Calculated properties

At the PBE level, HfZrN₂ (#187) shows an incompressibility of 254 GPa. According to r2SCAN, As substituting for Ge in wurtzite SiGe (P63mc) (12.5% As) has a lattice constant a of 3.922 Å, a cell length c of 6.402 Å, an average distance from the dopant site to its 4 nearest neighbors of 2.444 Å and a volumetric strain based on volume per atom of 0.184 %. According to HSE06@PBE, Ga3BP4 (P-43m) has a computed E_gap of 1.8 eV. At the MACE-MPA-0 (machine-learned potential) level, HfSc₃Ga₂Al₂ (#12) shows a volume of 19 Å^3/atom. At the HSE06@PBE level, the (111) surface of PbF2 (Fm-3m) (10.2 Å film) shows an electron affinity of 2.1 eV. At the PBE level, the (001) surface plane of HfSn (#198) (5.6 Å slab) shows an average DOS within approximately ±0.2 eV of the Fermi level of 0.483 states/eV per atom. At the r2SCAN level, CuNiSe₂ (#156) shows an average DOS within approximately ±0.4 eV of the Fermi level of 0.534 states/eV per atom. At the r2SCAN level, a neutral Si_Pd center in Pt₃Pd₃GeSi₂ (#157) (27-atom simulation cell) shows an average DOS within approximately ±0.4 eV of the Fermi level of 0.282 states/eV per atom.